Computed values

Zn3S2Te (space group I-4m2), uniaxial strain ∥ [001]: -1.5% / r2SCAN / lattice parameter a 4.021 Å / length of lattice vector c 16.50 Å / volumetric mass density 4.830 g/cm^3 / average nearest-neighbor distance 2.403 Å / minimum first-shell distance around Te 2.585 Å / longest Te–neighbour distance in the first coordination sphere 2.585 Å